Computed values

formula, symmetry, functional, remark, result, expt.
GdZnI5, "Cc, no. 9", r2SCAN+rVV10, the magnetic order is undecided, largest site-resolved magnetic moment 7.00 Bohr magnetons; μ_0M_s 0.29 T; min(E_non-FM) − EFM 0.0 meV per magnetic atom, -
BaBiAuTe3, "Cmcm, no. 63", r2SCAN+rVV10, -, K0 41 GPa, -
Li3Al3Sb2As2, F-43m, r2SCAN, -, enthalpy of formation -0.4 eV atom⁻¹, -
LaBiI6, "P-6, no. 174", HSE06, -, calculated band-gap energy 2.4 eV, -
orthorhombic YFeO3, Pnma, r2SCAN+U, -, density 5.67 g/cm3; formation energy with respect to competing phases -12 meV atom⁻¹, "density = 5.667 g/cm³ (perovskite, from unit-cell volume)"
hexagonal ZnTiO3, -, G0W0 with the Bethe-Salpeter equation (from r2SCAN), -, calculated Eg^opt (G0W0+BSE) 4.52 eV; lowest zero-momentum exciton energy EX (G0W0/BSE) 4.53 eV; calculated binding energy of the exciton associated with the optical gap 0.52 eV, band gap = 3.1 eV
Sc2CoIn, P4/mmm, PBEsol, -, volume 18 A^3/atom, -
Mn2FeSe3, "P63/mcm, no. 193", r2SCAN+rVV10, -, enthalpy of formation -0.7 eV atom⁻¹, -